Computed values

| Formula | System | Theory | Electron work function [eV] |
|---|---|---|---|
| SeTe3TiZr | nanosheet | PBEsol | 5.00 |